RPBE//rev-vdW-DF2 gives the CuAl2(001) surface reaction Al(CH3)2ClI* → Al(CH3)2Cl* + I* (θ phase, Al-terminated slab, 8.2 at./nm² of preadsorbed Cl) (simulation cell of 1.46 nm² in the surface plane) (remark: the surface itself rearranges; the layer rearranges into a higher form than its reference, and a lower one may exist; only an estimate, as no saddle converged; the top lies below the separated reactants or products) an activation energy from the adsorbed reactant of -0.14 eV and a reverse activation barrier from the separately adsorbed products of 0.21 eV.
rev-vdW-DF2 predicts that the splitting of adsorbed Al(N(CH3)2)Br2 into surface-bound Al(N(CH3)2)Br and one bromine adatom on the Al/Sc-terminated (111) face of Al3Sc (remark: this method missed its lab check) has an activation energy from the adsorbed reactant of 0.06 eV and a transition-state energy relative to the gas-phase reactant of -2.02 eV.
RPBE//rev-vdW-DF2 predicts that the reaction N2* → 2 N* on W(110) has an activation energy from the adsorbed reactant of 0.34 eV and a transition-state energy relative to the gas-phase reactant of -0.56 eV.
rev-vdW-DF2 predicts that cleavage of acac* into CH3C(O)CHC(CH2)O* and H* on Co/Si-terminated CoSi(100) (acac: acetylacetonate) (remark: this method missed its lab check) has an activation energy from the adsorbed reactant of 0.68 eV.
optB88-vdW//rev-vdW-DF2 predicts that the elementary step c-(CH2CHCHCHCHCH)* → C6H6* + H* over Ir(211) (remark: the same calculation in rev-vdW-DF2 missed its lab check) has an activation energy from the adsorbed reactant of 0.69 eV.
r2SCAN+rVV10//rev-vdW-DF2 predicts that SiClCH2CHCH2* → CH2CHCH2* + SiCl* over the Si-terminated (011) facet of RhSi (MnP-type structure, b < a < c) (remark: the same calculation in rev-vdW-DF2 missed its lab check) has an activation energy from the adsorbed reactant of 0.86 eV.
rev-vdW-DF2 predicts that dissociation of adsorbed Al(Me-amd)(C2H5) into adsorbed Al(C2H5) and adsorbed Me-amd on the Al/Co-terminated (110) surface of CoAl (Me-amd: N,N'-dimethylacetamidinate) (remark: this method missed its lab check) has an activation energy from the adsorbed reactant of 0.18 eV.
RPBE//rev-vdW-DF2 gives the reaction RuO(PhEt)* → RuO* + PhEt* on Ru(10-15) (PhEt: ethylbenzene) (remark: the barrier may be too low, as DFT didn't follow the whole path) an activation energy from the adsorbed reactant of 0.31 eV.
r2SCAN+rVV10//rev-vdW-DF2 gives the reaction CH3N(CH)CHCHN(CH2)CH2* → CH3N(C)CHCHN(CH2)CH2* + H* on Ni-terminated δ-Ni2Si(100) (axes b < a < c) (remark: the same calculation in rev-vdW-DF2 missed its lab check) an activation energy from the adsorbed reactant of 0.91 eV.
optB88-vdW//rev-vdW-DF2 predicts that the reaction C6H6* → cyclo[CCHCHCHCHCH]* + H* on Si-terminated tetragonal WSi2(112) (remark: the same calculation in rev-vdW-DF2 missed its lab check) has an activation energy from the adsorbed reactant of 1.37 eV and a transition-state energy relative to the gas-phase reactant of 0.38 eV.
RPBE//rev-vdW-DF2 gives the reaction Ti(N(CH3)2)2Cl2* → Ti(N(CH3)2)Cl2* + N(CH3)2* on Al-terminated Al3Ti(110) an activation energy from the adsorbed reactant of 0.53 eV and a transition-state energy relative to the gas-phase reactant of 0.36 eV.
optB88-vdW//rev-vdW-DF2 predicts that CH3C* → CH2C* + H* on the Si-terminated Mo5Si3(110) surface (remark: the same calculation in rev-vdW-DF2 missed its lab check) has an activation energy from the adsorbed reactant of 0.62 eV.